1. NiV3O8 (P1): r2SCAN+U bulk modulus 149 GPa
2. příbramite (copper antimony diselenide): r2SCAN+rVV10 bulk modulus 49 GPa
3. gallium(II) sulfide (R-3m): r2SCAN+rVV10 bulk modulus 36 GPa; vs experiment: GaS (P63/mmc): bulk modulus 37 GPa
4. In2SnGeTe4 (P2/m): r2SCAN+rVV10 bulk modulus 50 GPa